r2SCAN, quasi-harmonic to first order run on LaNi₂P₂ [P4/nmm] finished: average linear CTE at room temperature (r2SCAN) = 13.7 10⁻⁶/K, average linear thermal expansion coefficient from 300 to 1000 K calculated with r2SCAN = 14.5 10⁻⁶/K, average Grüneisen parameter at room temperature (r2SCAN) = 2.202, constant-volume thermal pressure coefficient at room temperature from the r2SCAN functional = 5.47 MPa/K
r2SCAN run on Mo₂Si [Fddd] finished: density = 8.44 g/cc, signed distance to the hull of all other phases (positive above) = 42 meV/atom, cohesive energy per atom = 5.64 eV per atom, electronic DOS g(EF) = 0.52 per eV per atom
r2SCAN's bands fitted to HSE06's (with spin-orbit coupling) run on ThNiSn [F-43m] finished: HSE06+SOC band gap of the bands used = 0.20 eV
r2SCAN run on KAsO3 [P-1] finished: mean sound velocity (Debye average) = 2.00 km/s, longitudinal sound velocity along the fastest direction = 4.29 km/s, slowest speed of sound in any crystal direction = 1.03 km/s, longitudinal acoustic impedance of the polycrystalline aggregate = 10.6 MRayl, Cahill–Watson–Pohl κL,min at room temperature = 0.56 W/(m·K)
r2SCAN run on Hf₂GeAs₃ [P-4m2] finished: current spin polarisation (positive for majority spin) = 0.00 %, smallest unscreened plasma frequency for any polarisation direction = 2.16 eV, ωp (maximum over directions) = 4.68 eV, resistivity–mean free path product = 21.2 10⁻¹⁶ Ω m², resistivity–mean free path product along the most favorable axis = 16.5 10⁻¹⁶ Ω m², ρλ figure of merit along the least favorable axis = 48.9 10⁻¹⁶ Ω m²
HSE06 run on PbZrO₄ [P2/c], temperature: 300 finished: highest principal lattice thermal conductivity at room temperature from the Peierls–Boltzmann equation with the HSE06 hybrid functional = 11.53 W/(m·K), average isotopically pure lattice thermal conductivity at room temperature (BTE, HSE06) = 9.82 W/(m·K), relative weight of the four-phonon channel in the scattering of phonons that carry heat, from HSE06-based Boltzmann transport at room temperature = 3.3 %, mean free path above which phonons carry half of the heat at room temperature (Boltzmann transport, HSE06) = 50.3 nm, BTE-calculated a-axis lattice thermal conductivity κL at room temperature at the HSE06 level = 10.43 W/(m·K), b-axis lattice thermal conductivity at room temperature (HSE06, phonon BTE) = 7.56 W/(m·K)
PBEsol, with HSE06's band energies run on ordered Sr₀.₂₅Ca₀.₇₅O [Pm-3m] finished: acoustic-mode share of the resistance to electron transport, to the nearest 5 percent = 0.00 %, electron momentum relaxation time = 17 fs, electron mobility μe along the most favorable axis, from full electron–phonon matrix elements = 51 cm2/V·s, abs(S) at ne = 10¹⁸ cm⁻³ (same model) = 470 μV/K, conduction-band density-of-states mass from the HSE06 band structure = 1.26 m0, electron mobility weighted by the density-of-states effective mass to the power 3/2 = 73 cm2/V·s
Boltzmann equation in the hybrid HSE06, with Bi's mass set to 96 run on Bi₂NiO₆ [P4₂/mnm], temperature: 300, mass of: Bi, mass: 96.0 (remark: without scattering by spins) finished: b-axis lattice thermal conductivity κ_lat at room temperature with mass substitution on one element (HSE06, phonon BTE) = 14.46 W/(m·K), c-axis lattice thermal conductivity κl at room temperature from Boltzmann transport with the HSE06 hybrid functional and a modified mass for one element = 17.25 W/(m·K)
r2SCAN, for the best-conducting or the mean polarisation run on Na₂InBi₅ [I4/mmm] finished: energy ħω_pl of the lowest plasma resonance (highest-conductivity or mean polarisation) = 12.99 eV
Boltzmann equation in r2SCAN+rVV10 run on Y3CuSnSe7 [P63] finished: proportion of κL due to wave-like phonon tunnelling at room temperature (Boltzmann equation, r2SCAN) = 25.88 %, max/min LTC anisotropy at room temperature (DFT-r2SCAN + BTE) = 1.06, κ_lat along the lowest-conductivity axis (T = 300 K, BTE, r²SCAN) = 0.86 W/(m·K), mean phonon Γ/ω at room temperature (r2SCAN BTE) = 2.39 %, lattice thermal conductivity (κxx + κyy + κzz)/3 at room temperature (r2SCAN, BTE) = 0.87 W/(m·K)
r2SCAN run on Ca₃La₂Ge₃O₁₂ [Ia-3d] finished: E_f = -2.80 eV per atom
r2SCAN+DMFT at 600 K with a fixed double counting run on ErNiSb₂ [P4/nmm] finished: relative change in ρ at one-tenth of the assumed scattering rate = 87 %
Meep, on r2SCAN with the gap of HSE06 run on tristrontium tungstate [P2₁/c] finished: zone efficiency of a planar lens at 365 nm = 64.9 %
r2SCAN+rVV10 run on Th₄GeAs₃ [Cmmm] finished: computed bandgap energy = 0.00 eV
a learned potential run on AlGe₂Bi [I-42d], pair: Al Ge finished: lowest two-atom swap energy from a machine-learned potential (MLIP-relaxed cells, no DFT relaxation) = 0.15 eV, ΔE of the lowest-energy other atomic arrangement vs. the reference crystal by machine-learning force field (minimal cells, or any cell if clearly more stable than the reference, MLFF-relaxed and not DFT-relaxed) = -53 meV/atom
r2SCAN+rVV10 run on Cs2P2S6 [Immm] finished: lattice thermal conductivity along the a axis at room temperature from the Boltzmann transport equation with r2SCAN = 1.08 W/(m·K), BTE-calculated b-direction phonon thermal conductivity κph at room temperature in r2SCAN = 0.51 W/(m·K), lattice thermal conductivity along [001] at room temperature obtained by solving the BTE with r2SCAN force constants = 0.75 W/(m·K), r2SCAN BTE mean free path Λ50 at 50% thermal conductivity accumulation at room temperature = 8.8 nm, r2SCAN-BTE orientationally averaged lattice thermal conductivity at room temperature in the isotopically pure limit = 0.79 W/(m·K), four-phonon scattering rate of heat-carrying phonons normalized to their total rate at room temperature (Boltzmann equation, r2SCAN functional) = 16.9 %
r2SCAN's bands fitted to HSE06's (with spin-orbit coupling) run on chalcopyrite cadmium tin phosphide, temperature: 900, bands: hse06, doping: 19 finished: band gap Eg used in the calculation (HSE06 including spin–orbit interaction, overlap counted as negative) = 1.19 eV
r2SCAN run on (0 1 0) Sc₅TeSe₅ surface [C2/m] finished: surface formation energy = 0.37 J/m2
r2SCAN run on Sr₄Te₃ [Pm-3m] finished: E_f = -1.66 eV per atom
r2SCAN+U run on Ca2VO3 [C2/m] finished: cell volume per atom = 12.3 Å^3/atom
r2SCAN run on RhZn₇ [Fm-3m] finished: intermediate-to-maximum principal plasma frequency ratio = 1, total solar absorptance of a smooth, flat surface = 33 %, T_vis (daylight, 10 nm thick film) = 19 %, plasmonic FOM (−Re ε/Im ε) at 633 nm = 0.188, R(633 nm) = 60 %, polarised reflectance contrast ΔR at 633 nm = 0 points
r2SCAN+rVV10 run on Na2Ti6O13 [C2/m] finished: net magnetic moment μ = 0.00 μ_B/atom
Boltzmann equation in r2SCAN+rVV10, with Te's mass set to 32.1 run on CrTeBr [Pmmn], temperature: 300, mass of: Te, mass: 32.1 (remark: without scattering by electrons or spins; metallic, and in good metals electrons carry most of the heat; the lattice part leaves out scattering by electrons, so may be too high) finished: average lattice thermal conductivity at room temperature (BTE, r2SCAN) with the atomic mass of one element changed = 7.02 W/(m·K), largest principal value of the r2SCAN BTE lattice thermal conductivity tensor at room temperature with the mass of one element artificially altered = 13.09 W/(m·K), lattice thermal conductivity along the least conductive direction at room temperature (BTE, r2SCAN, one element's atomic mass modified) = 1.10 W/(m·K), κ_lat anisotropy ratio (max/min) at room temperature from the r2SCAN phonon BTE with mass substitution on a single element = 11.93, mean phonon thermal conductivity of the isotopically pure crystal at room temperature from the Boltzmann transport equation in r2SCAN, with the mass of one element altered = 7.17 W/(m·K), lattice thermal conductivity along the a axis at room temperature from the Boltzmann transport equation in r2SCAN with the atomic mass of one element changed = 13.09 W/(m·K)
r2SCAN run on MgRhP [P-62m] finished: E_f = -0.81 eV per atom